Simulation summary

SrCaZnF6 [P-31c, No. 163] by r²SCAN → high-frequency dielectric constant ε∞ 2.10, lattice contribution to the static dielectric constant 6.28, real part of the refractive index 1.45, birefringence δ 0.027, sub-bandgap reflectance 0.033, optical polarizability 8.89 Å³ per formula unit
MnSe2O5 [Pbcn, No. 60] by HSE → high-frequency dielectric constant ε∞ 3.49, real part of the refractive index 1.87, birefringence δ 0.061, sub-bandgap reflectance 0.092, optical polarizability 12.5 Å³ per formula unit
NaNd2RuO6 [P21/c] by HSE → high-frequency dielectric constant ε∞ 4.69, real part of the refractive index 2.17, birefringence δ 0.067, sub-bandgap reflectance 0.136, optical polarizability 17.0 Å³ per formula unit
BaSiS3 [C2/c, No. 15] by r²SCAN and r²SCAN+rVV10 → high-frequency dielectric constant ε∞ 4.01, lattice contribution to the static dielectric constant 3.96, real part of the refractive index 2.00, birefringence δ 0.105, sub-bandgap reflectance 0.111, optical polarizability 17.4 Å³ per formula unit
MgVSi2O6 [C2/c, No. 15] by HSE → high-frequency dielectric constant ε∞ 2.90, real part of the refractive index 1.70, birefringence δ 0.016, sub-bandgap reflectance 0.068, optical polarizability 10.3 Å³ per formula unit
hilgardite-1A (Ca2B5O9Cl·H2O) [P1] by HSE → high-frequency dielectric constant ε∞ 2.67, real part of the refractive index 1.64, birefringence δ 0.046, sub-bandgap reflectance 0.058, optical polarizability 17.6 Å³ per formula unit; vs experimental value: refractive index 1.636 (hilgardite, triclinic, single crystal, at 589 nm)
Na6O(SO4)2 [Fm-3m, No. 225] by HSE → high-frequency dielectric constant ε∞ 2.18, real part of the refractive index 1.48, birefringence δ 0.000, sub-bandgap reflectance 0.037, optical polarizability 15.1 Å³ per formula unit
HgCd4Te5 [R3m] by r²SCAN and r²SCAN+rVV10 → high-frequency dielectric constant ε∞ 8.69, lattice contribution to the static dielectric constant 3.85, real part of the refractive index 2.95, birefringence δ 0.077, sub-bandgap reflectance 0.243, optical polarizability 59.5 Å³ per formula unit
Al2CS [I-42d, No. 122] by r²SCAN → high-frequency dielectric constant ε∞ 6.02, lattice contribution to the static dielectric constant 3.90, real part of the refractive index 2.45, birefringence δ 0.064, sub-bandgap reflectance 0.177, optical polarizability 9.10 Å³ per formula unit
AgBiCr4O14 [I4, No. 79] by r²SCAN (remark: has imaginary modes) → high-frequency dielectric constant ε∞ 4.84, lattice contribution to the static dielectric constant 18.1, real part of the refractive index 2.20, birefringence δ 0.204, sub-bandgap reflectance 0.141, optical polarizability 39.4 Å³ per formula unit
CaSn2O5 [P-1, No. 2] by HSE → high-frequency dielectric constant ε∞ 3.69, real part of the refractive index 1.92, birefringence δ 0.054, sub-bandgap reflectance 0.099, optical polarizability 11.8 Å³ per formula unit
Bi4MgTe7 [P-3m1, No. 164] by r²SCAN and r²SCAN+rVV10 → high-frequency dielectric constant ε∞ 19.3, lattice contribution to the static dielectric constant 39.2, real part of the refractive index 4.39, birefringence δ 0.746, sub-bandgap reflectance 0.395, optical polarizability 82.6 Å³ per formula unit
Ca2Pd3O8 [C2/m] by HSE → high-frequency dielectric constant ε∞ 5.58, real part of the refractive index 2.36, birefringence δ 0.628, sub-bandgap reflectance 0.164, optical polarizability 23.9 Å³ per formula unit
Li5NCl2 [R-3m, No. 166] by r²SCAN → high-frequency dielectric constant ε∞ 3.38, lattice contribution to the static dielectric constant 6.39, real part of the refractive index 1.84, birefringence δ 0.021, sub-bandgap reflectance 0.087, optical polarizability 11.4 Å³ per formula unit
C8H20BNaO4 [P21212] by r²SCAN and r²SCAN+rVV10 → high-frequency dielectric constant ε∞ 2.12, real part of the refractive index 1.46, birefringence δ 0.037, sub-bandgap reflectance 0.034, optical polarizability 20.3 Å³ per formula unit, highest polar longitudinal optical phonon frequency 3105 1/cm
CsPrZnTe3 [Cmcm, No. 63] by r²SCAN and r²SCAN+rVV10 → high-frequency dielectric constant ε∞ 6.14, lattice contribution to the static dielectric constant 6.09, real part of the refractive index 2.48, birefringence δ 0.432, sub-bandgap reflectance 0.181, optical polarizability 33.9 Å³ per formula unit
Ba3Se2S [P-3m1, No. 164] by r²SCAN and r²SCAN+rVV10 → high-frequency dielectric constant ε∞ 4.68, lattice contribution to the static dielectric constant 7.48, real part of the refractive index 2.16, birefringence δ 0.002, sub-bandgap reflectance 0.135, optical polarizability 27.5 Å³ per formula unit
ZnSO4 [F-43m, No. 216] by r²SCAN (remark: has imaginary modes) → high-frequency dielectric constant ε∞ 1.99, real part of the refractive index 1.41, birefringence δ 0.000, sub-bandgap reflectance 0.029, optical polarizability 7.02 Å³ per formula unit, highest polar longitudinal optical phonon frequency 1280 1/cm; vs experimental value: ZnSO4 (Pnma): refractive index 1.658 (298 K)
Ba4InTaO8 [Cmmm, No. 65] by HSE → high-frequency dielectric constant ε∞ 3.90, real part of the refractive index 1.97, birefringence δ 0.023, sub-bandgap reflectance 0.107, optical polarizability 27.2 Å³ per formula unit
AlCrF6 [R-3] by HSE → high-frequency dielectric constant ε∞ 2.20, real part of the refractive index 1.48, birefringence δ 0.008, sub-bandgap reflectance 0.038, optical polarizability 6.12 Å³ per formula unit
LiY(BH4)4 [P-42m] by HSE → high-frequency dielectric constant ε∞ 2.49, real part of the refractive index 1.58, birefringence δ 0.071, sub-bandgap reflectance 0.050, optical polarizability 16.4 Å³ per formula unit
NiGa2Cl8 [C2/c, No. 15] by r²SCAN+U+rVV10 and HSE06 → high-frequency dielectric constant ε∞ 2.97, lattice contribution to the static dielectric constant 1.45, real part of the refractive index 1.72, birefringence δ 0.108, sub-bandgap reflectance 0.070, optical polarizability 25.5 Å³ per formula unit
Mn2OF3 [Imma, No. 74] by HSE → high-frequency dielectric constant ε∞ 4.11, real part of the refractive index 2.03, birefringence δ 0.524, sub-bandgap reflectance 0.115, optical polarizability 8.70 Å³ per formula unit
Na3GaB4O9 [P21/m, No. 11] by HSE → high-frequency dielectric constant ε∞ 2.42, real part of the refractive index 1.56, birefringence δ 0.066, sub-bandgap reflectance 0.047, optical polarizability 13.9 Å³ per formula unit
La4CuO7 [C2/m, No. 12] by r²SCAN and HSE06 → high-frequency dielectric constant ε∞ 4.50, lattice contribution to the static dielectric constant 17.8, real part of the refractive index 2.12, birefringence δ 0.201, sub-bandgap reflectance 0.129, optical polarizability 23.4 Å³ per formula unit
BiAuO2 [P21/m, No. 11] by r²SCAN → high-frequency dielectric constant ε∞ 6.70, lattice contribution to the static dielectric constant 20.1, real part of the refractive index 2.59, birefringence δ 0.185, sub-bandgap reflectance 0.196, optical polarizability 11.0 Å³ per formula unit
MgBeSe2 [Cm, No. 8] by r²SCAN → high-frequency dielectric constant ε∞ 4.94, lattice contribution to the static dielectric constant 2.72, real part of the refractive index 2.22, birefringence δ 0.012, sub-bandgap reflectance 0.144, optical polarizability 11.6 Å³ per formula unit
Ba3As2O6 [P-1, No. 2] by HSE → high-frequency dielectric constant ε∞ 3.41, real part of the refractive index 1.85, birefringence δ 0.029, sub-bandgap reflectance 0.089, optical polarizability 22.1 Å³ per formula unit
AgIn2SbTe2 [I-4m2, No. 119] by HSE → high-frequency dielectric constant ε∞ 10.4, real part of the refractive index 3.23, birefringence δ 0.041, sub-bandgap reflectance 0.278, optical polarizability 36.8 Å³ per formula unit
Ag2AuGaF6 [C2/m, No. 12] by HSE → high-frequency dielectric constant ε∞ 3.32, real part of the refractive index 1.82, birefringence δ 0.270, sub-bandgap reflectance 0.085, optical polarizability 14.6 Å³ per formula unit
TlScSe2 [R-3m, No. 166] by HSE → high-frequency dielectric constant ε∞ 8.39, real part of the refractive index 2.90, birefringence δ 0.193, sub-bandgap reflectance 0.237, optical polarizability 17.4 Å³ per formula unit
triplite Mn2(PO4)F by HSE → high-frequency dielectric constant ε∞ 2.82, real part of the refractive index 1.68, birefringence δ 0.022, sub-bandgap reflectance 0.064, optical polarizability 8.64 Å³ per formula unit